| Formula | Space group | Case | Method | Remark | Result |
|---|---|---|---|---|---|
| Mg2Cd2TeS3 | C2 | - | HSEsol | - | V/N 26 Å^3/atom |
| CsAs3O8 | C2/c, #15 | - | HSE06 | - | E_form -1.4 eV atom⁻¹ |
| manganese metagermanate ilmenite | - | - | r²SCANh | - | E_g (r2SCANh) 3.12 eV |
| monoclinic InVO4 | C2/m | - | r²SCAN, on the structure from HSE06, of the electrons alone, at long wavelengths | - | refractive index from the r2SCAN meta-GGA 1.951; birefringence Δn (r2SCAN) 0.015 |
| HfTaC2 | R-3m | - | r²SCAN, from the optical spectrum | - | free-carrier plasma energy 6.44 eV |
| alpha-Al4SiC4 | - | - | r2SCAN | - | lattice contribution to the thermal conductivity at 300 K, maximized over direction (Boltzmann equation, r2SCAN functional) 32.30 W/(m K) |
| Fe2O5Te | P21/c, #14 | - | Boltzmann equation in the hybrid HSE06 | without scattering by spins | max/min LTC anisotropy at 300 K (DFT-HSE06 + BTE) 1.13; lattice contribution to the thermal conductivity at 300 K, minimized over direction (Boltzmann equation, HSE06 hybrid functional) 3.75 W/(m K); HSE06-BTE ⟨κ_l⟩ at 300 K 4.02 W/(m K); HSE06 mean lattice thermal conductivity κ_lat at 300 K including boundary scattering in 20 nm grains 1.79 W/(m K) |
| trizirconium tetranitride (Zr3N4) | Pnma, #62 | - | DD-r²SCANH with spin-orbit coupling | - | excess of the smallest direct bandgap over the fundamental bandgap at the DD-r2SCANH level 0.04 eV |
| GaCdSbS | R3m, #160 | - | r2SCAN | - | electronic contribution to the dielectric constant from r2SCAN 9.21 |
| Cd2Hg2MgTe5 | R3m, #160 | - | HSE06 | - | computed minimum direct band gap 0.79 eV |
| RuTeSe | P213 | (100) surface | r²SCAN+rVV10 | - | ionisation energy 5.1 eV |
| Ag2HgSnTe4 | I-4 | temperature: 300 | r²SCAN+rVV10 | - | 4ph scattering rate Γ_4ph normalised by the total rate for heat-carrying modes at 300 K (BTE with r2SCAN force constants) 36.1 %; phonon mean free path at 50% cumulative lattice thermal conductivity at 300 K (BTE, r2SCAN) 19.1 nm |
| ZrSi2-type hafnium digermanide | - | - | the bands' velocities (r²SCAN, with PBEsol's spin-orbit correction) | - | ħω_p (r2SCAN, incl. any SOC correction) 3.58 eV |
| Ca2AlPN4 | P21/m | - | HSE06 | - | computed minimum direct band gap 3.25 eV; crystallographic density D_x 3.51 g/cm3; E_hull (compound itself excluded from the hull) 79 meV atom⁻¹ |
| Ir2MgY2 | Immm, #71 | - | r2SCAN | - | V/N 21 Å^3/atom |
| Ni2SrF6 | P-31m, #162 | - | HSE06 with independent particles, at long wavelengths | - | static-limit birefringence Δn(0) at the HSE06 independent-particle level 0.007; independent-particle refractive index n(λ → ∞) from the HSE06 band structure 1.46 |